formula; space group; system; theory; remark; result
HgMgS3Zn; P3m1, No. 156; (11-20) surface, 4.0 Å film; revPBE; doubtful: it includes the strain energy of another functional's geometry; surface formation energy 0.21 J m-2
L12 Au3Cu; -; -; LDA; doubtful; electronic DOS in a window of about ±0.2 eV centered on the Fermi energy 0.330 states/eV per atom